With r2SCAN+rVV10, we obtain for Ba4Se3 (R-3m) an atomic volume of 41.5 Å3/atom.

Calculations on InCd2Mg6Se9 (P1) with HSEsol yield a magnetic moment of 0.00 Bohr magnetons per atom.

With a hydrogen-like model (on r2SCAN's band mass), we obtain for silicon replacing phosphorus in enargite-type Cu3PSe4 (remark: a hydrogen-like estimate) an ionisation energy of the defect's deepest level with respect to the closer band edge of 0.04 eV and a dopant acceptor ionization energy E_A − E_V of 0.04 eV.

With r²SCAN, we obtain for the (2-23) surface of ZnGa5TiN7 (P1) a surface energy per unit area of 1.96 J/m².

With r²SCAN, we obtain for the (102) surface of Ni2AlSi (P21) (no spin) an electron work function of 4.72 eV.

Calculations on the BaK2O2 (0001) surface (P-3m1) with LDA yield a surface energy per unit area of 0.14 J/m².

Calculations on Ta2Sn2O7 (P1) with r2SCAN+rVV10 yield a density of 7.52 g/cm^3 and a cohesive energy of the solid of 6.46 eV atom⁻¹. In the lab, Ta2Sn2O7 (sukulaite, Fd-3m) shows a density of 8.33 g/cm³ (synthetic).

With r²SCAN, we obtain for Mo2ThO8 (P4/nnc) a magnetic moment of 0.00 Bohr magnetons per atom.

With r²SCAN, we obtain for SnSi2O5 (P21/c) a density of 3.27 g/cm^3, an energy relative to competing phases of 38 meV per atom and a cohesive energy of the solid of 5.93 eV atom⁻¹.

Calculations on AgPO3 (P21/c) with r²SCAN yield a computed bandgap of 2.30 eV.

With r2SCAN+rVV10, we obtain for LaB3N4 (P-62c) a ΔH_f of -1.42 eV atom⁻¹.

Calculations on the Sr4GeTe2 (100) surface (I-42d) with r2SCAN+rVV10 yield a surface energy per unit area of 0.62 J/m².

Calculations on Cu24PbSr7O32 (Pmmm) with r2SCAN+U yield an atomic volume of 13.3 Å3/atom.

Calculations on Ti3Cu2La2SrBa2O15 (Pma2) with r2SCAN+U yield a density of 6.23 g/cm^3, an energy relative to competing phases of 16 meV per atom and a density of states at the Fermi energy of 0.03 per eV per atom.

With r²SCAN, we obtain for ErNi4P2 (P42/mnm) an atomic volume of 12.5 Å3/atom.

Calculations on the Mg2KCs11Ge16 (111) surface (P21) with r²SCAN yield a surface energy per unit area of 0.18 J/m².

With r2SCAN, of the electrons alone, at long wavelengths, we obtain for ZnSc3InGa4TiO15 (C2) a refractive index anisotropy (Δn) of 0.109 and a refr. index of 2.005.

Calculations on Mo7La8O24 (P-1) with r2SCAN+U yield an atomic volume of 13.7 Å3/atom.

Calculations on the (11-23) surface of LiRhPd3Zn3 (R-3m) with r²SCAN yield a surface energy per unit area of 1.68 J/m².

With r²SCAN, we obtain for chalcopyrite CaGeN2 a shear modulus of elasticity of 55 GPa and a Young's modulus of elasticity of 143 GPa.

With revTPSS, we obtain for CdAgRe2Ti3 (Cmmm) an atomic volume of 15.9 Å3/atom.

With r²SCAN, we obtain for HgPt4La (Cmmm) an atomic volume of 19.7 Å3/atom.

Calculations on Ta3ZrN6 (P21/m) with r²SCAN yield a ΔH_f of -1.38 eV atom⁻¹.

Calculations on the Ba5K2F12 (0001) surface (R-3m) with r2SCAN+rVV10 yield an ionisation energy of 5.58 eV.

Calculations on MnNbSi (Pnma) with r²SCAN yield a ΔH_f of -0.61 eV atom⁻¹.

With r²SCAN, we obtain for Ni2B (Fddd) an energy relative to competing phases of 24 meV per atom and a density of states at the Fermi energy of 0.62 per eV per atom.

Calculations on Pt10Au3Hg2B2 (P31m) with LDA yield a magnetic moment of 0.00 Bohr magnetons per atom.

With HSE, we obtain for Zr2O2SeS (P4/nmm) a computed direct band gap of 1.36 eV.

With r²SCAN, we obtain for NaSi2P3 (C2/c) an atomic volume of 20.7 Å3/atom.

Calculations on La3CmW6O24 (P1) with r²SCAN yield a ΔH_f of -2.85 eV atom⁻¹.

With HSE06 with spin-orbit coupling, we obtain for Ag5LiBr6 (P3m1) a minimum direct gap minus fundamental gap from HSE06 with spin-orbit coupling of 0.00 eV and a decrease in the HSE06 bandgap on including SOC of 0.05 eV.

With r²SCAN, we obtain for Ti3Tc2Cd (P4/mmm) an E_form of the lowest-energy stoichiometric antisite pair of 1.18 eV.